Simulation summary

CH₃C(CH₃)C(CH₃)CH₃ on Ru(10-11)
functional: RPBE//rev-vdW-DF2
remark: the same calculation in rev-vdW-DF2 missed its lab check
adsorption energy E_ads (negative = bound): 0.26 eV
ΔE_f [CH₄(g)/H₂(g) reference]: 5.49 eV

NH₂-adsorbed α-cristobalite SiO₂ (101) surface, 4.9 single silanol groups/nm², adsorbed without dissociation, 0.61/nm²
functional: rev-vdW-DF2//r2SCAN+rVV10
remark: the same calculation in r2SCAN+rVV10 missed its lab check
adsorption energy (negative if bound): -0.56 eV

benzotriazole adsorbed on fluorinated α-Al2O3(0001), with 15.3 bridging F per nm², adsorbed without dissociation, 0.73/nm²
functional: rev-vdW-DF2//r2SCAN+rVV10
remark: not checked against measurements
adsorption energy (negative if bound): -0.46 eV

SiMe2Cl2 adsorbed on Si(100)-(2×1), with one Cl on each dimer atom, adsorbed without dissociation, 0.85/nm²
functional: HSE06-D3//r2SCAN+rVV10
remark: not checked against measurements
adsorption energy (negative if bound): -0.36 eV

Si2Cl6 adsorbed on Si-terminated ZrSi2(021) (axes c < a < b)
functional: optB88-vdW//rev-vdW-DF2
remark: the same calculation in rev-vdW-DF2 missed its lab check
adsorption energy E_ads (negative = bound): -0.70 eV
formation energy relative to HCl(g), SiH₄(g) and H₂(g): -5.61 eV

SiO on Mo(111)
functional: RPBE//rev-vdW-DF2
remark: the same calculation in rev-vdW-DF2 missed its lab check
adsorption energy E_ads (negative = bound): -3.64 eV
formation energy relative to H₂O(g), SiH₄(g) and H₂(g): -2.28 eV

EtI adsorbed on amorphous Si2N2O with 1.7 NH2, 3.4 OH and 3.4 NH per nm², adsorbed without dissociation, 0.85/nm²
functional: RPBE-D3//r2SCAN+rVV10
remark: not checked against measurements; one small patch, and a learned potential made the glass; the surface is metastable, as it has a lower form
adsorption energy (negative if bound): -0.55 eV

acetylacetone (enol) adsorbed on a free monolayer of h-BN, adsorbed without dissociation, 0.74/nm²
functional: RPBE-D3//r2SCAN+rVV10
remark: not checked against measurements
adsorption energy (negative if bound): -0.47 eV

NH3 adsorbed on Si-terminated IrSi(011) (axes b < a < c)
functional: rev-vdW-DF2
remark: this method missed its lab check
adsorption energy E_ads (negative = bound): -1.26 eV

Mo(NMe2)4 adsorbed on hydroxylated monoclinic ZrO2(-111), with 4.5 bridging OH per nm², adsorbed without dissociation, 0.75/nm²
functional: r2SCAN+rVV10
remark: not checked against measurements; a lower magnetic state wasn't used; at best metastable, as a reacted form is lower in r2SCAN+rVV10; a bond of the surface opens
adsorption energy (negative if bound): -1.64 eV

SiF4 adsorbed on bare monoclinic HfO2(-111), coverage 0.76 per nm², intact
functional: rev-vdW-DF2//r2SCAN+rVV10
remark: not checked against measurements; at best metastable, as a reacted form is lower in r2SCAN+rVV10
adsorption energy (negative if bound): -1.61 eV

MeNH2 adsorbed on β-Si3N4(0001) with 6.0 NH2 and 6.0 NH per nm², coverage 0.67 per nm², intact
functional: RPA@PBEsol//r2SCAN+rVV10
remark: not checked against measurements
adsorption energy (negative if bound): -0.22 eV

GeH4 adsorbed on bare NiSi(010), in the setting Pnma, whose b is the shortest axis, coverage 0.89 per nm², intact
functional: rev-vdW-DF2
remark: not checked against measurements; partly dissociated, with a bond stretched by over 18%; the thin slab distorts; the surface is metastable, as it has a lower form; at best metastable, as a reacted form is lower in r2SCAN+rVV10
adsorption energy (negative if bound): -0.71 eV